[MACE-MPA-0 (machine-learned potential)] Li2 Na1 S1 Se8 (Imm2) (remark: doubtful: it relaxed to a cell whose proportions differ from the given one's by over 8%): highest zone-centre vibration of the computed cell = 309.0 cm⁻¹, energy of mixing from NaLi2Se9 and NaLi2S9 in the Imm2 structure = 11.19 meV/atom
[MS1] Sc3Zn2Ge (P-3m1): density of states within about 0.2 eV of the Fermi level = 0.557 states/eV per atom
[DFT-PBEsol] Ti2VPt (P4/mmm): elastic Debye temperature = 361.8 K
[optB88-vdW] Ca2 Cl1 P1 (R-3m) (remark: without LO-TO splitting): top optical phonon = 278 cm-1
[hybrid DFT (HSE06)] ordered CuIn0.5Al0.5Se2 (I-4): volume = 23.4 Å³/atom
[GFN1-xTB (tight binding)] ordered GaP0.75As0.25 (Amm2): volume = 22.8 Å³/atom
[DFT (r2SCAN)] In1 Ir2 Ta1 (I4/mmm): phonon-limited resistivity at 300 K = 22.5 μΩ cm
[mBEEF] NaLi2KI4 (I-42m): energy of formation = -1.51 eV/atom
[AM05] As2 Ba1 Cu1 Sr1 (Cmc21), +3% shear deformation between [001] and [010]: computed band gap = 0.00 eV
[DFT (r2SCAN)] Cs1 Cu1 K4 O2 Se1 (P4/mmm), under uniaxial strain of +1.5% in the [001] direction: static permittivity = 8.4
[hybrid DFT (HSE06)] Cs1 H2 I1 (Pmmn), +0.8% biaxial strain parallel to (001): computed smallest direct gap = 5.498 eV
[DFT-PBEsol] As2 Ga3 In3 P4 (P3m1) (remark: doubtful): lattice thermal conductivity along the c axis at 300 K = 9.992 W/(m K)
[SevenNet-0 (machine-learned potential)] Al2GeSe (I-42d), +2% biaxial strain in the (001) plane: volume = 24.1 Å³/atom
[PET-OMat-S (machine-learned potential)] Cu2 Ge1 Hg1 S2 Te2 (C2), +2% (010) biaxial strain, out-of-plane dimension fixed: lowest optical phonon at the zone centre (negative if imaginary) = 37.45 cm⁻¹
[optPBE-vdW] manganese aluminum (MnAl) (Pm-3m), +1.6% (110) biaxial strain, out-of-plane dimension fixed: density of states within about 0.2 eV of the Fermi level = 1.107 states/eV per atom, mean Fermi velocity = 2.439 10⁵ m/s, spin polarisation near the Fermi level = -79.72 %, largest spin moment on one atom = 1.882 μB, energy relative to the unstrained cell = 6.613 meV/atom, mean in-plane stress, positive in tension = 4.928 GPa; vs experiment: unstrained MnAl (τ, P4/mmm): ordered moment 1.94 μB (for Mn)
[DFT-PBEsol] Cd6 Se1 Te5 (Cm): mean electron mass = 0.05 m_e